Hg$_{2}$ZnTe$_{3}$ (Imm2, No. 44), +1.5% biaxial strain parallel to (010) by DFT (LDA) -> atomic volume 31.5 A^3/atom
2H-SnS$_{2}$ by PET-OMAD-S+D3(BJ) (machine-learned potential) -> atomic volume 21.0 A^3/atom